Compound  Space group  System  Functional  Remark  Result
V_O defect in amorphous In-Ga-Zn oxide, In/Ga/Zn = 4/1/1  -  number of atoms: 174, sample index: 7  DD-PBE0 + transition-state theory with r2SCAN prefactors  a learned potential made the glass; not checked against measurements  lg(D / cm² s⁻¹) at 100 °C for q = +2 -21.3; lg(D / cm² s⁻¹) at 200 °C for q = +2 -17.2; lg(D / cm² s⁻¹) at 300 °C for q = +2 -14.6; lg(D / cm² s⁻¹) at 400 °C for q = +2 -12.8
gaseous FeI(CO)3⁺  -  cation of: tricarbonyliodoiron  ωB97M-V//ωB97X-D3(BJ)  a ground state's spin is unsure  2S+1 (ground state) 5
SiBrCl2* → SiBrCl* + Cl* on the Si-terminated (10-11) surface of hexagonal MoSi2  -  -  rev-vdW-DF2  this method missed its lab check; the surface itself rearranges  ETS − EIS, with the adsorbed reactant as initial state 0.30 eV
a-Al2O3/a-InGa3Zn2O8 stack  -  Ga atom (bonded to 5 O at 1.86 to 2.09 Å; 5.3 Å into the amorphous InGa3Zn2O8 from the interface) in a stack  PBEsol ΔSCF on HSE06 geometries  atoms' shifts narrowly missed their lab check; one small model of the interface  Ga 2p binding energy shift relative to the average inside the amorphous InGa3Zn2O8 -0.20 eV; Ga 2p binding-energy shift in the initial-state approximation, referenced to the mean line inside the amorphous InGa3Zn2O8 layer -0.21 eV; core-hole screening contribution to the Ga 2p shift with respect to the average line in the interior of the amorphous InGa3Zn2O8 0.01 eV
the gas-phase ion-pair formation e⁻ + MnI3 → MnI2⁺ + I⁻ + e⁻  -  -  B2GP-PLYP-D3(BJ)//ωB97X-D3(BJ)  not checked against measurements  thermodynamic threshold energy at 0 K 7.36 eV
gaseous IrF3  -  name: iridium trifluoride  ωB97X-D3(BJ)  -  E_ZPE 0.162 eV
hydroxylated monoclinic HfO2(-111), with 2.3 terminal OH and 2.3 bridging OH per nm²  -  C atom (bonded to H and 2 O) of intact adsorbed HCOOH, coverage 0.76 per nm²  r2SCAN ΔSCF on r2SCAN+rVV10 geometries  not checked against measurements; at best metastable, as a reacted form is lower; less sure, as electrons probably drifted into a level that the hole pulls down  C 1s binding energy shift vs. gaseous HCOOH (reference C bonded to H and 2 O) -1.29 eV; final-state (screening) part of the C 1s shift (relative to C bonded to H and 2 O in gaseous HCOOH) -2.08 eV
aqueous-phase complex formation step [GaF2(H2O)4]⁺ + F⁻ ⇄ [GaF3(H2O)3] + H2O  -  -  DLPNO-CCSD(T)/CBS//B3LYP-D4 plus ωB97M-V/SMD solvation with no outer waters  the same calculation in ωB97M-V/SMD missed its lab check; the method's mean absolute error on like measurements is 9.5 log units  log₁₀ K_bind (25 °C) 19.0
bare Co(0001) surface  -  C atom (in C8H10O2Ru; bonded to 3 C and Ru; one of 2 alike) of the adsorbed product of the step Ru(dmbd)(CO)3 → Ru(dmbd)(CO)2* + CO* (dmbd = 2,3-dimethylbutadiene), surface concentration Γ = 1.19 nm⁻²  r2SCAN on r2SCAN+rVV10 geometries  the product may have lower forms  Bader atomic charge q(C) in the electronic ground state -0.11 e
4H-silicon carbide  P63mc  Ru interstitial (Ru_i)  G0W0 from r2SCAN + r2SCAN relaxation energies  a lower state may be missing; less sure for a partly filled d or f shell; a charge may not be stable; the host's gap may be too narrow; not converged with the cell's size; not checked against measurements  E(2+/+) - E_VBM 2.20 eV; E(+/0) - E_VBM 2.25 eV; E(0/-) - E_VBM 2.31 eV
InGaZnO4 (IGZO)  P2/m  Zn–Zn complex (ZnGa–ZnGa), Ga and Zn ordered in rows, charge -1, spin 1/2, about Cs symmetry, nucleus: Zn with 4 O at 1.94 to 2.00 Å, 2.46 Å from the atom with the most spin  r2SCAN on HSE06 geometries  -  eQV_zz/h (⁶⁷Zn) 13.5 MHz; local spin population from Voronoi analysis 0.034 electrons
a parallel bilayer of MoSi2N4 in AbBcBbA BcCaCcB stacking  -  sites lettered from the bottom, anions in capitals, in an applied vertical field D/ε0, positive upward, atoms held fixed  HSE06 on r2SCAN+rVV10 geometries  not checked against measurements  calculated energy gap in an applied field of -2 V/nm 1.781 eV; calculated energy gap in an applied field of 0 V/nm 2.246 eV; calculated energy gap in an applied field of 2 V/nm 2.029 eV
pristine W(110)  -  methoxo(methyl)bis(methylcyclopentadienyl)hafnium adsorbed on a full inhibitor layer of trimethoxy(propyl)silane (bound by Si(nPr)(OMe)3 → SiC5H13O2* + CH2O* + ½ H2; 2.0 per nm²), less one molecule per cell,, lateral cell area 1.48 nm², under 10 Pa of gas  transition-state theory on r2SCAN+rVV10  not checked against measurements; the reference layer relaxed to a lower form; with estimated vibrations  log10 θ_mol,eq (fractional, non-reactive) at 250 °C 0.0
HfF4 on Si(100)-(2×1) with each dimer atom capped by a single H  -  molecularly adsorbed at 0.85 per nm²  ωB97M-V//r2SCAN+rVV10  not checked against measurements  adsorption energy (negative if bound) -0.61 eV
gaseous TiHF3  -  name: trifluorohydridotitanium  ωB97M-V//ωB97X-D3(BJ)  -  H 1s weight in the hole orbital created by vertical ionization 58 %; Ti 3d weight in the hole orbital created by vertical ionization 26 %; Ti 4s weight in the hole orbital created by vertical ionization 10 %; √⟨r²⟩ of the orbital emptied upon vertical ionization 1.1 angstrom
Ga vacancy near the interface of Al2O3 on GaN(0001)  -  in GaN, 1.6 Å from interface 2 (GaN (000-1), N face, against Al2O3), 4 N neighbours  HSE06  one site in one model; a metastable level; the defect moves or rebonds away from this site; this method missed its lab check  (+1/0) charge transition level below the CBM of GaN 2.05 eV; (+1/0) charge transition level above the VBM of amorphous Al2O3 2.62 eV; conduction band minimum of amorphous Al2O3 minus the (+1/0) charge transition level 2.82 eV
bare Mo(110)  -  reaction Ru(EtCp)2 → C14H17Ru* + H* (by C-H scission; Ru(EtCp)2 = bis(ethylcyclopentadienyl)ruthenium) at a full inhibitor layer of ethanol (bound by EtOH → C2H5O* + ½ H2; 5.9 per nm²), 1.54 nm² cell, gas at 10 Pa  transition-state theory on optB88-vdW//r2SCAN+rVV10  not checked against measurements; an unconfirmed saddle; with estimated vibrations  Arrhenius activation energy Ea with the adsorbed state as initial state, T = 250 °C 1.19 eV; log10(k/s⁻¹) from the adsorbed state at 250 °C 1.4; common logarithm of the rate coefficient for the reverse process (per second) at 250 °C 4.0; lg of the reactive collision probability at the surface at 250 °C -9.8
α-cristobalite SiO2(101) terminated by 4.9 non-geminal single silanol groups per nm²  -  reaction O-MoOCl3* + H2S → O-MoOCl2(SH)* + HCl (co-reactant's ligand exchange; following O-H* + MoOCl4 → O-MoOCl3* + HCl; the grafted Mo is bonded to one O of the surface), slab model with a 1.63 nm² lateral cell  ωB97M-V//r2SCAN+rVV10 with a CCSD(T) cluster correction  r2SCAN+rVV10 missed its lab check on barriers  activation barrier relative to the adsorbed state 0.71 eV; reverse barrier height with respect to the products in their adsorbed state 0.24 eV
a-In–Ga–Zn–O with cation ratio In:Ga:Zn = 2:1:3  -  Zn atom (neighbours O at 1.92, 2.09 and 2.13 Å; H at 1.54 Å; nearest metal Zn at 3.04 Å; 1.54 Å from the defect) at an O vacancy holding one H (charge -1; as H on metal; the missing O was bonded to 1 In, 2 Ga and 1 Zn; nearest metals Ga at 1.3 Å, In at 1.7 Å, Zn at 2.7 Å, Ga at 3.1 Å and Zn at 3.3 Å)  r2SCAN ΔSCF  not checked against measurements; a learned potential made the glass; metals trap two of the electrons, and in HSE06 such forms are almost never as stable as charge +1; without the cell's charged background, about 0.2 eV higher per unit of positive charge  Zn 2p XPS binding energy shift vs. the mean over Zn atoms in the defect-free film -0.06 eV
monoclinic zirconia  P21/c  O–H complex (O_i–H_i), charge 0, spin 1/2, about C1 symmetry, nucleus: Zr with 8 O at 2.06 to 2.31 Å, 2.2 Å from the atom with the most spin  HSE06  this charge is never the stable one; the isotropic part lacks core polarization  b(⁹¹Zr) (axial hf coupling, A∥ = a + 2b) 0.79 MHz
gas-phase protolysis Pt(MeCp)(CH3)3 + HI → Pt(MeCp)(CH3)2I + CH4  -  -  r2SCAN-D4//ωB97X-D3(BJ)  the same calculation in ωB97M-V missed its lab check on transition metals' reaction enthalpies  enthalpy change of the reaction at 298 K -118.7 kJ/mol
adsorbed BCl3 on the Si0.5Ge0.5(100)-2×1 surface with singly H-terminated dimers (one H per dimer atom)  -  molecularly adsorbed at 0.82 per nm²  r2SCAN+rVV10  one random arrangement of the alloy  Q_Bader(adsorbate), net -0.02 e; ΔE_vac on adsorption -0.01 eV
cyclo-C(CH)CHCHCHCH_ads at the Ir(211) surface  -  -  r2SCAN+rVV10//rev-vdW-DF2  the same calculation in rev-vdW-DF2 missed its lab check  E_form using CH4 gas and H2 gas as references 5.21 eV
PF3 adsorbed on Ni/Si-terminated NiSi(111)  -  slab area 1.16 × 10⁻¹⁴ cm² per cell  optB88-vdW//rev-vdW-DF2  not checked against measurements  average chemisorption or physisorption energy per adsorbate at 0.9 per nm², negative if bound -0.81 eV; average chemisorption or physisorption energy per adsorbate at 1.7 per nm², negative if bound -0.80 eV; average chemisorption or physisorption energy per adsorbate at 2.6 per nm², negative if bound -0.81 eV; average chemisorption or physisorption energy per adsorbate at 3.5 per nm², negative if bound -0.76 eV; average chemisorption or physisorption energy per adsorbate at 4.3 per nm², negative if bound -0.67 eV; average chemisorption or physisorption energy per adsorbate at 5.2 per nm², negative if bound -0.52 eV